| compound | space group | theory | remark | result |
|---|---|---|---|---|
| CeOS | P4/nmm | r²SCAN | - | computed smallest direct band-gap energy E_g,dir 0.36 eV |
| CeK3S6Y2 | C2/m, no. 12 | HSE | - | computed smallest direct band-gap energy E_g,dir 2.94 eV |
| Br2CeCl4Cs2 | I4/mmm, no. 139 | HSE | - | computed smallest direct band-gap energy E_g,dir 2.91 eV; computed SOC-corrected band gap 2.65 eV; computed direct gap E_g,dir with spin-orbit coupling included 2.70 eV |
| K2Li2O4Pb | C2/m, no. 12 | HSE | - | computed smallest direct band-gap energy E_g,dir 3.20 eV; computed SOC-corrected band gap 3.03 eV; computed direct gap E_g,dir with spin-orbit coupling included 3.20 eV |
| Ba2MoNdO6 | C2/m, no. 12 | HSE | 4f levels left out | computed smallest direct band-gap energy E_g,dir 1.31 eV |
| AlGaLa2O6 | C2/m, no. 12 | HSE | - | computed smallest direct band-gap energy E_g,dir 5.44 eV; computed SOC-corrected band gap 5.32 eV |
| Br6In2NaTl3 | C2/m, no. 12 | HSE | - | computed smallest direct band-gap energy E_g,dir 2.45 eV; computed SOC-corrected band gap 2.29 eV; computed direct gap E_g,dir with spin-orbit coupling included 2.32 eV |
| LiMo3O10Rb | Pnma, no. 62 | HSE | - | computed smallest direct band-gap energy E_g,dir 4.39 eV; computed SOC-corrected band gap 4.19 eV |